First-principles data

## InGaZnO4 (amorphous), O atom (bonded to 2 In and 2 Zn; 2.75 Å from the defect) at an O vacancy holding one H (charge +1; as H on metal; the missing O was bonded to 1 In, 2 Ga and 1 Zn; nearest metals Zn at 2.0 Å, Ga at 2.2 Å, In at 2.3 Å, Zn at 3.3 Å and Ga at 3.4 Å)
DFT (r2SCAN) results
remark: such values missed their lab check; a learned potential made the glass; includes a lasting rearrangement of the glass
quadrupole coupling C_Q of ¹⁷O: -2.57 MHz
field-gradient asymmetry η: 0.79

## Cl atom loss from gaseous CHFCl to form CHF
CCSD(T)//ωB97X-D3(BJ) results
remark: not checked against measurements
bond dissociation energy at 0 K: 3.35 eV

## Si(100)-(2×1), with one H on each dimer atom, reaction Si-H* + HfCl4 → Si-HfCl3* + HCl (ligand exchange on a hydrogen-ended surface), 1.18 nm² cell
transition-state theory on HSE06-D3(BJ)//r2SCAN+rVV10 results
remark: not checked against measurements; the products lie above the transition state
log10 of the rate constant of crossing the barrier in s⁻¹ (from the adsorbed state, 300 °C): -0.8
log10 of the rate constant of crossing the barrier in s⁻¹ (from the adsorbed state, 400 °C): 1.3

## wurtzite Ga0.75Sc0.25N containing 8.33 at.% yttrium relative to total cations, stress-free, one quasi-random Ga32Sc12Y4N48 cell, single domain
hybrid DFT (HSE06) results
remark: not checked against measurements
elastic constant C11: 276 GPa
elastic constant C12: 139 GPa
elastic constant C13: 118 GPa
elastic constant C33: 227 GPa
elastic constant C44: 78 GPa

## 2-atom Al cluster on bare NiSi(010), in the setting Pnma, whose b is the shortest axis, lowest form found, including any reaction with the surface
r2SCAN+rVV10 results
remark: this method missed its lab check; may include a change of the surface itself; it reacts with the surface, and a lower structure may well be missing; the thin slab distorts; the surface is metastable, as it has a lower form
binding energy per atom against isolated adatoms (positive if bound): -0.08 eV
energy per atom relative to the bulk metal: -0.70 eV
binding energy per atom against free atoms (positive if bound): 4.43 eV

## vapor-phase conversion of TiF4 and SiCl4 into TiClF3 and SiCl3F by exchange of ligands
transition-state theory with Eckart tunneling on ωB97M-V//ωB97X-D3(BJ) results
remark: not checked against measurements
log10 of the rate constant in cm³ molecule⁻¹ s⁻¹ (100 °C, high-pressure limit): -25.2
log10 of the rate constant in cm³ molecule⁻¹ s⁻¹ (200 °C, high-pressure limit): -22.9
log10 of the rate constant in cm³ molecule⁻¹ s⁻¹ (300 °C, high-pressure limit): -21.3
log10 of the rate constant in cm³ molecule⁻¹ s⁻¹ (400 °C, high-pressure limit): -20.2

## gas-phase ion-pair formation e⁻ + AlMe2(Me-amd) → AlMe2⁺ + Me-amd⁻ + e⁻, Me-amd: N,N'-dimethylacetamidinato
ωB97M-V//ωB97X-D3(BJ) results
remark: not checked against measurements
thermochemical threshold energy at 0 K: 9.52 eV

## one Au atom on free-standing pristine monolayer 1H-MoS2, at 6% biaxial tension, where it lands
r2SCAN+rVV10 results
remark: this method missed its lab check
distance from the sheet's mid-plane: 3.67 Å

## amorphous Si3N4 with 4.3 NH2 and 4.3 NH per 100 Å² of surface, reaction Ru(tmm)(CO)3 → Ru(tmm)(CO)2* + CO (Ru(tmm)(CO)3 = tricarbonyl(trimethylenemethane)ruthenium) at a full inhibitor layer of benzotriazole (bound by benzotriazole + NH2* → C6H4N3* + NH3; 3.4 per nm²), 1.16 nm² cell
r2SCAN+rVV10 results
remark: not checked against measurements; from a constrained structure, not a true saddle; its edge-sharing tetrahedra may be unusually reactive; one patch of a glass that a learned potential made; the slab has a lower form
transition-state energy (relative to the separated reactants): 3.00 eV
activation barrier (from the adsorbed state): 3.61 eV
shift of the transition-state energy by the inhibitor (inhibited less uninhibited surface, each at its best site): 2.08 eV

## surface of amorphous HfO2, initially clean, with HF adsorbed at an areal density of 7.5 nm⁻², reaction HF(g) → HF(surface, split or whole), 1.20 nm² cell
RPBE//r2SCAN+rVV10 results
remark: not checked against measurements; a rebuilt layer, which a real surface needn't reach; one patch of a glass that a learned potential made
mean reaction energy (from zero up to this coverage): -1.13 eV
mean reaction energy (from 5.0 per nm² up to this coverage): -0.93 eV

## amorphous phase of TiSi2O6, reaction Ti-O + H2O → Ti-OH + H-O of one molecule with one Ti-O bond, at one 1.79 Å bond picked as typical, with the attacked Ti bonded to 4 O, and the leaving O to 1 Si and 1 Ti at an angle of 165° to the bond
PBE0-D3(BJ) on r2SCAN+rVV10 geometries results
remark: barely checked against measurements; a learned potential made the glass; other bonds change too; probably about 0.2 eV too low, to judge by coupled cluster on molecules; the search is unsure in glasses with a metal; the attacked bond doesn't fully break
activation barrier (from the molecule's lowest state beside the bond): 1.30 eV

## amorphous Al2O3 surface at a coverage of 7.2 OH per nm², surface O atom (bonded to H and Al, and to Si of the adsorbate; 0.2 Å below the adsorbate-free surface's top heavy atom) beside intact adsorbed SiH2Cl2, coverage 0.90 per nm²
HSE06 ΔSCF on r2SCAN+rVV10 geometries results
remark: its lab check passed, but had no case like this; one small patch, and a learned potential made the glass; the surface is metastable, as it has a lower form; a bond of the surface opens
core-level O 1s binding energy (from the vacuum level of the adsorbate-free surface, calibrated to one measured line): 538.34 eV
core-level O 1s binding-energy shift (relative to the substrate's own line): 2.35 eV

## C2H2 adsorbed on Ru(0001), with a quarter layer of O in hcp hollows (2×2), coverage 0.99 per nm², intact
r2SCAN+rVV10 results
remark: some Bader basins are ill defined
net Bader charge on the adsorbate: -0.43 e

## aqueous cleavage of the Hf-O bond of Hf(OH)3-OSi(OH)3 (a cluster model of a silicate of Hf) by acid hydrolysis with H3O⁺, 3 further explicit waters, etchant at 1 mol/L, hydrolysis
ωB97M-V/SMD//B3LYP-D4 results
remark: this method missed its lab check; the metal has fewer neighbors than in many solids, so may react far more easily than its film; the metal may hold too few waters; ωB97M-V's barriers on metals are below measured ones; forms with a further bridge, which can be much lower, were left out
gas-phase electronic part of the Gibbs energy barrier at 25 °C: 92.5 kJ/mol
continuum solvation part of the Gibbs energy barrier at 25 °C: -27.9 kJ/mol
zero-point part of the Gibbs energy barrier at 25 °C: -1.6 kJ/mol
thermal enthalpy part of the Gibbs energy barrier at 25 °C: -3.9 kJ/mol
entropic (-TΔS) part of the Gibbs energy barrier at 25 °C: 7.3 kJ/mol

## B absorbed interstitially just beneath the CoSi(100) surface with Co/Si termination, 1.3 B atoms/nm², most stable site 2.15 to 4.3 Å deep
BEEF-vdW on rescaled rev-vdW-DF2 geometries results
remark: the same calculation in rev-vdW-DF2 missed its lab check on pure metals; the clean slab may be magnetic; metastable, as a structure with a displaced host atom lies lower
absorption energy (B taken from gaseous BH3 minus 3/2 H2, negative if exothermic): 1.28 eV

## [CrF2(H2O)4]⁺ dissolved in water, octahedral, quartet
B3LYP-D4/C-PCM with no outer waters results
O-H bond length of the most positive H: 0.973 Å
zero-point energy: 273.9 kJ/mol
coordination number of Cr: 6